Within HSE06@PBE, lithium metathiogermanate (Li2GeS3) (Cc) (+3.38% shear deformation between [001] and [010]) is found to have a calculated min. direct gap of 3.383 eV. SnGe4Se2Te3 (I4mm) was studied in LDA, where its mean atomic volume equals 25 A^3/atom. Within PBEsol, CrVO4-type PVO4 (FM spin arrangement) (remark: doubtful) is found to have a N(E) within ~0.4 eV of EF of 0.451 states/eV per atom and a spin polarization around the Fermi energy of 99.96 %. Cs4GaVAs4 (I222) (-3.6% (010) biaxial strain, out-of-plane dimension fixed) was studied in LDA, where its total magnetic moment per atom equals 0.0 μ_B/atom. Within r²SCAN, L10 NiCu (P4/mmm) (remark: without LO-TO splitting) is found to have a maximum zone-center phonon frequency (no LO-TO splitting) of 287 cm-1. antimony telluride (Sb2Te3) (R-3m) (ε_biax = -1% in the (0001) plane) was studied in r2SCAN+D3(BJ), where its E_strained − E_unstrained equals 1.620 meV atom⁻¹ and its mean biaxial stress (tension positive) equals -0.787 GPa. A free-standing 2D crystal of Zr2SSe3 was studied in r²SCAN, where its calculated band gap equals 1.2 eV. Within PBEsol, PbSi3C2Ge2 (P3m1) (at p = 6 GPa) is found to have a N(E) within ~0.2 eV of EF of 0.180 states/eV per atom. AuTlSe2 (I-4m2) (ε_biax = +1% in the (001) plane) was studied in r²SCAN, where its out-of-plane strain ε⊥ for the (001) orientation equals -1.363 %. Within GLLB-SC, wolframite-type scandium tantalate (uniaxial strain ∥ [001]: +3%) is found to have a calculated min. direct gap of 6.709 eV. In the lab, unstrained InSe (γ (3R), R3m) shows a highest zone-centre phonon of 225 cm⁻¹ (single crystal, A1 nonpolar mode, Raman scattering). monoclinic indium monoselenide (+3.6% (001) biaxial strain, out-of-plane dimension fixed) was studied in PBE+D3(BJ) (remark: without LO-TO splitting), where its maximum zone-center phonon frequency (no LO-TO splitting) equals 188 cm-1. Within PET-OMat-S (machine-learned potential), Zn2HgTe3 (I-4m2) is found to have an arithmetic mean of the Voigt and Reuss shear moduli of 18.34 GPa, a VRH Young's modulus of 47.54 GPa, a stiffness matrix element C11 of 67.64 GPa, a stiffness matrix element C12 of 17.63 GPa, a stiffness matrix element C13 of 31.55 GPa and a stiffness matrix element C33 of 53.36 GPa. Within PET-OMat-S (machine-learned potential), Mn2Ir2SnSi (Pmn21) (-2% biaxial strain in the (001) plane) is found to have a mean atomic volume of 15 A^3/atom. Ca3PbF8 (P4/mmm) (+5.4% shear strain between [110] and [001]) was studied in PET-MAD-S 1.6 (machine-learned potential), where its E_strained − E_unstrained equals 3.999 meV atom⁻¹ and its shear stress τ equals 1.616 GPa. Within PET-OMat-S (machine-learned potential), BaAl4 (I4/mmm) is found to have a mean atomic volume of 24 A^3/atom. In5GaP6 (P3m1) (uniaxial strain ∥ [0001]: -1.5%) was studied in PET-OMat-S+D3(BJ) (machine-learned potential), where its E_strained − E_unstrained equals 1.926 meV atom⁻¹ and its stress along the uniaxial loading direction (positive for tension) equals -1.661 GPa.